Calculated properties

compound & symmetry & system & theory & remark & electron effective mass m* [m_0] \\
\hline
AgTlGe₂O₆ & R3̄ & - & SCAN & - & 0.30 \\
Sn₂SSe₃ & - & freestanding sheet & PBE & - & 0.31 \\
AlGaAsP & Pmm2 & +2.4% (010) biaxial strain, out-of-plane dimension fixed & PBE+D3(BJ) & - & 0.10 \\
hafnium titanate (HfTiO₄) & Pmmn & 4 GPa & PBEsol & - & 0.90 \\
Cs3LaBr6 & Fm-3m & on the lattice of Cs3YBr6 & MS2 & - & 0.44 \\
KScHf2O6 & Amm2 & at 10 GPa & PBE & doubtful & 2.74 \\
ZrSi₄C₅ & R3m & - & PBE & - & 0.31 \\
niobium oxide trichloride (NbOCl₃) & P4̄2₁m & +3.6% strain along the [100] axis, no transverse cell relaxation & rev-vdW-DF2 & doubtful: the differences between the cells may be largely numerical noise or rounding & 6.03 \\
W3MoS8 & Pmm2 & +1.6% biaxial strain in the (010) plane & LDA & doubtful & 0.55 \\
Mg2CdZn2O5 & R3m & - & PBEsol & - & 0.19 \\
Ba₂Al₄AsP₃ & P2₁ & under uniaxial strain of -1% in the [100] direction & PBE & doubtful: the k-points may have missed a band edge, or a crossing of bands & 0.61 \\
YScAlN₃ & P3m1 & - & PBEsol & doubtful: the gap is so narrow that the bands may be inverted & 0.27 \\
HfSSe & C2/m & +0.75% shear deformation between [010] and [001] & PBE+D3(BJ) & doubtful & 0.42 \\
Ga2Al2AsSb3 & Pm & - & r2SCAN & - & 0.10 \\
InScN2 & R3m & - & r2SCAN & - & 0.22 \\
Sc3V3N8 & P-6 & - & PBEsol & doubtful & 1.72 \\
InGa₄As₅ & R3m & - & LAK & - & 0.08 \\
NaZnHCl₂ & Pmmm & 20 GPa & PBE & - & 0.69 \\
YScInN₃ & P3m1 & +3% shear deformation between [112̄0] and [11̄00] & vdW-DF2 & - & 0.50 \\
Sr₃HfTi₂O₉ & P4/mmm & - & PBE & - & 0.66 \\
MgZn₂O₃ & Cm & +2% isotropic strain within the (001) plane & PBE & - & 0.21 \\
Cd3ZnSe4 & P21 & +0.5% uniaxial strain along [001] & PBEsol & - & 0.06 \\
MgZnGe₂O₆ & R3 & under uniaxial strain of +2.4% in the [112̄0] direction & LDA & - & 0.27 \\
caesium silver antimony chloride double perovskite & Fm3̄m & -1% isotropic strain within the (110) plane & LDA & doubtful & 0.34 \\